Calculated properties

Q: What does transition-state theory on HSE06-D3(BJ)//r²SCAN+rVV10 with a CCSD(T) cluster correction give for the reaction GeH3* + H* → GeH2* + H2(g) (elimination from an adsorbed fragment; the group's H leaves with the other site's H, and its Ge atom bonds to that site) at the two atoms of one dimer (Si-GeH3 and Si-H) on 2×1-reconstructed Si(001), otherwise H-terminated (2.36 nm² cell) (remark: not checked against measurements; a lower path may exist; the saddle may be that of another motion)?
A: The log10 of the rate constant in s⁻¹ at 400 °C is -6.8, the log10 of the rate constant in s⁻¹ at 600 °C is -1.8, the log10 of the rate constant in s⁻¹ at 800 °C is 1.4 and the log10 of the rate constant in s⁻¹ at 1000 °C is 3.6.

Task: estimate the ωB97M-V//ωB97X-D3(BJ) result for the gas-phase dissociative ionization e⁻ + Mo(allyl)(CO) → Mo(CO)⁺ + allyl + 2 e⁻ (remark: not checked against measurements; a ground state's spin is unsure).
Answer: thermochemical reaction threshold ΔE(0 K) 9.06 eV

Task: estimate the HSE06 on r²SCAN geometries result for a Zn atom (bonded to 4 O; 3.54 Å from the defect) at an O vacancy (charge 0; the missing O was bonded to 1 In, 1 Ga and 1 Zn; nearest metals In at 1.5 Å, Zn at 1.7 Å, Ga at 2.7 Å, Zn at 2.9 Å and Zn at 3.5 Å) in amorphous InGaZnO4 of low density (4.75 g/cm³) (remark: such values missed their lab check; a learned potential made the glass; includes a lasting rearrangement of the glass).
Answer: ⁶⁷Zn quadrupole coupling C_Q (eQV_zz/h) -27.4 MHz

Task: estimate the DFT-PBEsol result for cubic zinc-blende AlN with 8.33% of the cations substituted by Gd (stress-free, one quasi-random Al44Gd4N48 cell) (remark: not checked against measurements).
Answer: energy relative to the wurtzite phase 52.3 meV per formula unit

Q: What does harmonic transition-state theory on optB88-vdW//rev-vdW-DF2 give for the reaction TiCpCl3* → TiCl3* + (Cp)* on Si-terminated C54-TiSi2(111) (remark: the same calculation in rev-vdW-DF2 missed its lab check on barriers; the surface itself rearranges; DFT didn't follow the whole path)?
A: The log10 k_b (s⁻¹ per site, unit coverages) at 300 °C is 3.5.

Q: What does r²SCAN + Boltzmann transport with a constant relaxation time give for Nb3Ga2 in P4/mbm (r2SCAN structure) (remark: this method missed its lab check on Hall coefficients for a constant mean free path; so anisotropic that a polycrystal's value can lie far from the mean)?
A: The ordinary Hall effect (OHE) coefficient in a weak a-axis magnetic field at 295 K (negative for electrons) is 4.03 ×10⁻¹⁰ m³/C, the ordinary weak-field Hall coefficient at 295 K with the field along the c axis (negative for electron-like carriers) is -1.33 ×10⁻¹⁰ m³/C and the directionally averaged low-field Hall coefficient R_0 at T = 295 K is 2.25 ×10⁻¹⁰ m³/C.

Task: estimate the DFT-r2SCAN result for shear displacement of 1/3[20-2-1] across the (01-12) slip plane in Ga2O3 in R-3c (between atomic planes 1.43 Å apart) (remark: not checked against measurements; the true top may lie between two points).
Answer: unstable SFE with both in-plane and out-of-plane relaxation 4234 mJ/m² and fractional slip displacement at the energy maximum, with lateral as well as normal relaxation 0.31

Task: estimate the ωB97M-V//ωB97X-D3(BJ) result for gaseous Mo(NH2)3⁻ (triplet, anion of: triamidomolybdenum) (remark: the singlet is spin-contaminated, so the true gap is probably about twice this).
Answer: relative electronic energy of the singlet (triplet = 0) 0.44 eV

Q: What does transition-state theory with Eckart tunneling on ωB97M-V//ωB97X-D3(BJ) give for the gas-phase reaction HfI4 + Si(NH2)4 → Hf(NH2)I3 + SiI(NH2)3 (second reactant: a molecular model of an amino group; surface modeled: silicon nitride) (remark: not checked against measurements; the pair has a much lower bound form, so the molecule may stay on the site instead; another of the model's groups binds in the highest saddle, which may lie too low; overstated, as the saddle lies below the reactants; the pair may be trapped as a complex)?
A: The log10 rate constant (cm3 molecule-1 s-1, 100 °C, high-P limit) is -10.7, the log10 rate constant (cm3 molecule-1 s-1, 200 °C, high-P limit) is -10.3, the log10 rate constant (cm3 molecule-1 s-1, 300 °C, high-P limit) is -11.1 and the log10 rate constant (cm3 molecule-1 s-1, 400 °C, high-P limit) is -11.8.

Task: estimate the transition-state theory on HSE06-D3(BJ)//r²SCAN+rVV10 result for (benzene)(1,3-cyclohexadiene)ruthenium adsorbed on amorphous TiO2 with 4.1 OH per 100 Å² of surface (1.46 nm² cell) (remark: not checked against measurements; one patch of a glass that a learned potential made).
Answer: k_B T² d ln k_des/dT for molecular desorption at 250 °C 1.18 eV, log10(k_des/s⁻¹) for molecular desorption at 150 °C 3.7, log10(k_des/s⁻¹) for molecular desorption at 250 °C 6.4, log10(k_des/s⁻¹) for molecular desorption at 350 °C 8.3 and log10(k_des/s⁻¹) for molecular desorption at 450 °C 9.5

Q: What does r²SCAN+rVV10 give for the RuO2/o-Hf0.5Zr0.5O2/RuO2 stack in short circuit ((001)-oriented Pca2_1 film, O-terminated (100) electrodes) (8 cation planes thick, ordered alloy, rutile RuO2 strained to fit the film, abrupt single-domain model, polarization counted from cubic fluorite, polarized from bottom to top, with one O vacancy in the outermost layer at the bottom interface, one per 79 Å², neutral cell) (remark: not checked against measurements; the film became distorted at an interface)?
A: The relaxed vacancy–Zr nearest-neighbor distance is 2.11 Å, the relaxed vacancy–Ru nearest-neighbor distance is 1.98 Å and the relaxed vacancy–O nearest-neighbor distance is 2.38 Å.

Q: What does ωB97M-V/C-PCM//B3LYP-D4 give for the aqueous Al(OH)2(H2O)-SbH2 + HF reaction (Al–Sb cleavage, AlSb cluster model) (3 further explicit waters, etchant at 1 mol/L, a path on which the metal first binds the new group) (remark: this method missed its lab check; includes the metal's uptake of water; the metal may hold too few waters)?
A: The ΔG_RC relative to isolated reactants (T = 25 °C) is -20.5 kJ mol⁻¹, the G(TS1) − G(separated reactants) for Al–F bond formation with H transfer at 25 °C is 21.4 kJ mol⁻¹, the ΔG(INT1) at 25 °C relative to separated reactants (scissile bond intact, incoming non-water ligand coordinated to the metal) is -52.3 kJ mol⁻¹, the ΔG of TS2 vs. separated reactants (Al–Sb cleavage, 25 °C) is -23.8 kJ mol⁻¹, the Gibbs energy of the second intermediate relative to the separated reactants (with the bond broken and a new group other than water on the metal, 25 °C) is -34.0 kJ/mol and the free energy of the third activated complex (H transfer) relative to the sum of the individual reactant free energies at 25 °C is -29.4 kJ mol⁻¹.

Task: estimate the PBEsol ΔSCF on r²SCAN+rVV10 geometries result for a C atom (bonded to 3 H and B; C-B 1.61 Å) of intact adsorbed BMe3 on a-Al2O3 functionalized with OH at 7.2 groups/nm² (coverage 0.90 per nm²) (remark: not checked against measurements; one small patch, and a learned potential made the glass; the surface is metastable, as it has a lower form).
Answer: core-level C 1s binding-energy shift (relative to C bonded to 3 H and B in gaseous BMe3) -1.79 eV

Q: What does ωB97M-V/SMD//B3LYP-D4 give for the aqueous oxidation of the Ge-Sn bond of GeF3-SnH3 (a cluster model of GeSn) by H2O2 (3 further explicit waters, etchant at 1 mol/L, multistep oxidation) (remark: this method missed its lab check)?
A: The maximum Gibbs energy rise from the reactants or any on- or off-path minimum to a later transition state at 25 °C is 95.8 kJ mol⁻¹, the log10 of the Eyring rate constant per bond (s⁻¹) at 25 °C and 1 M etchant is -4.0 and the dilute-limit log k at 25 °C (k = second-order Eyring rate constant per bond in M⁻¹ s⁻¹) is -4.0.

Q: What does RPBE//rev-vdW-DF2 give for CH3NCH on the Si-terminated (110) surface of Mo3Si (remark: the same calculation in rev-vdW-DF2 missed its lab check)?
A: The formation energy relative to CH4(g), NH3(g) and H2(g) is 3.03 eV.

Task: estimate the rev-vdW-DF2 result for CN on the Si-terminated (10-12) surface of NbSi2 (remark: this method missed its lab check).
Answer: formation energy relative to CH4(g), NH3(g) and H2(g) 1.82 eV